Computed values

RaSb₂O₆ [P3̄1m, trigonal] by rMS-RPBEl (remark: doubtful: it includes the strain energy of another functional's geometry) => enthalpy of formation -1.76 eV per atom
Ag2SnSe3, (010) film, about 13 Å thick ({110} on the underlying cubic axes) by BEEF-vdW => work function 5.19 eV
PdAuCu3 [C2/c], (001) surface, 8.7 Å film by GGA-PBEsol => γ_surf 1.46 J m⁻²
In₂TeS [R3m, rhombohedral] by r²SCAN+SOC (remark: doubtful: it includes the strain energy of another functional's geometry) => enthalpy of formation -0.55 eV per atom
WRuNi₂ intermetallic [P4/mmm, tetragonal] by r²SCAN => incompressibility 288 GPa
NbRu₂Fe intermetallic [Fm3̄m, cubic], neutral Nb-on-Ru antisite defect (Nb_Ru), 32 atoms/cell by DFT-LDA => mean density of states in a window of roughly ±0.4 eV centred on EF 0.924 states/eV per atom, spin polarisation of the electronic states near the Fermi level -23.39 %, net spin magnetic moment per cell 32.88 μ_B, maximum atom-resolved spin moment 2.988 μ_B
cubic antiperovskite copper palladium nitride, Pb-for-Pd substitution (Pb_Pd), 1 out of 8 by r²SCAN+SOC => mean density of states in a window of roughly ±0.4 eV centred on EF 0.191 states/eV per atom
Y2HfTi3Rh6 [I4mm] by GGA-PBEsol => mean density of states in a window of roughly ±0.4 eV centred on EF 0.820 states/eV per atom, mixing enthalpy with respect to P4/mmm YHf₂Rh₃ and P4/mmm YTi₂Rh₃ 9.800 meV per atom
barium vanadium fluoride BaV₂F₆ [P3̄1m, trigonal], (112̄0) surface plane, slab thickness = 11.0 Å by GGA-PBEsol (remark: not the ground state) => γ_surf 0.62 J m⁻²
LiSrBO₃ [P2₁/c, monoclinic], Si-for-B substitution (Si_B), 1 out of 4 by HSE => calculated widest DOS gap near the Fermi level EF 2.411 eV, calculated HOMO-LUMO gap 2.411 eV, net spin magnetic moment per cell 1 μ_B, maximum atom-resolved spin moment 0.084 μ_B; vs lab value: LiSrBO3 (P21/c): optical gap = 5.81 eV (powder, Gd-doped phosphor study, sol-gel, diffuse reflectance)
gallium aluminum phosphide Ga₅Al₃P₈ [Pm, monoclinic] by HSE => calculated widest DOS gap near the Fermi level EF 2.235 eV, calculated HOMO-LUMO gap 2.235 eV
LaCoNiP2 [I-4m2] by PBEsol+DMFT => maximum PM-phase persistent d-shell moment 0.440 μ_B, largest instantaneous d-shell magnetic moment 1.440 μ_B, quasiparticle mass renormalization 1.415
indium gallium aluminum antimonide In₃Ga₃Al₂Sb₈ [Cm, monoclinic], neutral vacant Sb site (Va_Sb) (next to 4 Ga), relative to the pure elements, supercell of 48 atoms by HSE (remark: doubtful: it includes the strain energy of another functional's geometry) => E_form 3.72 eV
MnFe4Pt4Ni [P4mm], Au substituting for Pt (site 3 of 4), 12.5% Au by r²SCAN (remark: not the ground state) => mean density of states in a window of roughly ±0.4 eV centred on EF 0.601 states/eV per atom, spin polarisation of the electronic states near the Fermi level -53.88 %, net spin magnetic moment per cell 37.18 μ_B, maximum atom-resolved spin moment 3.870 μ_B
Ga3AlBAs5 [Cm], (010) surface, 7.7 Å film by HSE => IP 5.46 eV
Ba3SrPt [R-3m] by vdW-DF-C09 => mean density of states in a window of roughly ±0.4 eV centred on EF 0.636 states/eV per atom
eta-Ti₄Cu₂O, Ag-for-Ti substitution (Ag_Ti) (6-fold site), 1 out of 16 by GGA-PBEsol => mean density of states in a window of roughly ±0.4 eV centred on EF 0.961 states/eV per atom, spin polarisation of the electronic states near the Fermi level -2.05 %, net spin magnetic moment per cell 1.655 μ_B, maximum atom-resolved spin moment 0.088 μ_B
Rb₂ZrCl₄Br₂ [I4/m, tetragonal], (101) surface plane, slab thickness = 17.9 Å by DFT-LDA (remark: doubtful: it includes the strain energy of another functional's geometry) => γ_surf 0.14 J m⁻²
Y₈CoIn₃ intermetallic [P6₃mc, hexagonal], neutral Y-on-In antisite defect (Y_In), 24 atoms/cell by PBE0 => calculated widest DOS gap near the Fermi level EF 0.403 eV, calculated HOMO-LUMO gap 0.403 eV
TaVMo₂S₆Se₂ [Pm, monoclinic] by GGA-PBEsol => calculated band gap 0.00 eV
cobalt nickel silicide CoNiSi₂ [P2₁, monoclinic] by r²SCAN => lattice parameter a 4.411 angstrom, b-axis lattice constant 4.416 angstrom, c-axis lattice parameter 4.419 angstrom, calculated density 6.706 g/cm3, mean NN distance 2.312 angstrom, conventional unit cell angle β 90.25 °
Cu2ZnSiSe2Te2 [Fmm2] by r²SCAN => mh* (harmonic average over directions) 0.237 m0
GaBAs₂ [P3m1, trigonal], N-for-As substitution (N_As) (site 3 of 6), 1 out of 24 by HISS (remark: doubtful) => calculated widest DOS gap near the Fermi level EF 0.767 eV
Mg₄Rh₂Ag₃ intermetallic [P3̄m1, trigonal], (101̄0) surface plane, slab thickness = 7.7 Å by GGA-PBEsol => work function 3.97 eV